First-principles data

With HSE06, we obtain for a (100) slab of tetragonal Ag2 B1 Ga1 S4 [I-4] (t_film = 13.7 Å) a computed band gap of 2.19 eV. With HSEsol, we obtain for monoclinic Ge3 Mo1 Si1 W1 [Cm] a computed band gap of 0.00 eV. Calculations on orthorhombic O3 Ti1 Zn1 [Cmc2_1] with LDA yield a computed band gap of 2.37 eV. In the lab, O3 Ti1 Zn1 (R-3) shows a band gap of 3.06 eV. With HSE06, we obtain for the (001) surface of Cs2PdH2 [Pnnm] (16.3 Å film) a computed band gap of 2.29 eV.